With r2SCAN+D4, we obtain for C8H7ONS (space group Pc) a volume per atom of 10 Å³/atom.